First-principles data

1. SrPtIn6 intermetallic (space group #123): r2SCAN+rVV10 formation enthalpy -0.47 eV per atom
2. B32PN31 (space group Imm2): HSE06+D3 formation enthalpy -1.25 eV per atom
3. CsLaZnTe3 (cesium lanthanum zinc telluride) (space group #63): r2SCAN formation enthalpy -1.38 eV per atom
4. K7Ca8Bi8MgCl48 (space group #1): HSEsol formation enthalpy -1.80 eV per atom
5. Sr7Pd24ZrO32 (strontium palladium zirconium oxide) (space group #204): r2SCAN formation enthalpy -1.33 eV per atom
6. TiAg2 intermetallic (space group #129): r2SCAN formation enthalpy -0.03 eV per atom
7. Ca4LaBi3O (calcium lanthanum bismuth oxide) (space group #162): r2SCAN formation enthalpy -1.48 eV per atom
8. CuNi3O6 (copper nickel oxide) (space group #146): r2SCAN formation enthalpy -0.96 eV per atom
9. Gd3YO6 (space group R-3): r2SCAN formation enthalpy -3.74 eV per atom
10. ScWN3 (scandium tungsten nitride) (space group #161): r2SCANh formation enthalpy -1.09 eV per atom
11. Cd3Te2S (space group Fdd2): r2SCAN+rVV10 formation enthalpy -0.59 eV per atom
12. Mg2CrN3 (magnesium chromium nitride) (space group #36): r2SCAN+rVV10 formation enthalpy -0.90 eV per atom
13. BeIn2GeN4 (space group #31): r2SCAN+rVV10 formation enthalpy -0.40 eV per atom
14. Ca2Ni2H5 (calcium nickel hydride) (space group #123): r2SCAN formation enthalpy -0.48 eV per atom
15. Sc4Mg3 (space group I4/mmm): r2SCAN+rVV10 formation enthalpy -0.03 eV per atom
16. Cr3Si-type Mo3Os: PBEsol formation enthalpy 0.01 eV per atom
17. U2ScNi9 (space group R3m), no spin: r2SCAN formation enthalpy -0.24 eV per atom
18. YInSe3 (yttrium indium selenide) (space group #160): r2SCAN+rVV10 formation enthalpy -1.41 eV per atom
19. BiGaTeO6 (space group P-31c): r2SCAN formation enthalpy -1.49 eV per atom
20. Sc2CO (space group #166): r2SCAN formation enthalpy -2.13 eV per atom
21. Ag24SbO4(PO4)7 (space group #197): r2SCANh formation enthalpy -1.18 eV per atom
22. cubic strontium stannate (space group #221): r2SCAN+rVV10 formation enthalpy -2.53 eV per atom
23. SrAg26F27 (strontium silver fluoride) (space group #225): r2SCAN formation enthalpy -1.28 eV per atom
24. SrMg6Ga2 intermetallic (space group #12): r2SCAN formation enthalpy -0.14 eV per atom
25. LaPdGa6 intermetallic (space group #123): r2SCAN formation enthalpy -0.58 eV per atom
26. Sm2Ti2O7 (samarium dititanate) (space group #227): PBEsol formation enthalpy -3.37 eV per atom
27. HfNb2Re intermetallic (space group #71): r2SCAN formation enthalpy -0.24 eV per atom
28. NiRh4Ge2 (nickel rhodium germanide) (space group #166): r2SCAN formation enthalpy -0.40 eV per atom
29. Sr16Al24O49Se3 (space group #216): r2SCAN formation enthalpy -3.23 eV per atom
30. Hf2ZrSi2 (space group P4/mbm): r2SCAN formation enthalpy -0.85 eV per atom
31. Ba3Bi2O (barium bismuth oxide) (space group #63): r2SCAN+rVV10 formation enthalpy -1.66 eV per atom
32. Ba4InI3 (barium indium iodide) (space group #221): r2SCAN+rVV10 formation enthalpy -1.35 eV per atom